PBEsol predicts that the (10-10) surface of CrRhAs in P-62m (11.1 Å film) (remark: not the ground state) has a net magnetic moment of 1.1 μB per atom.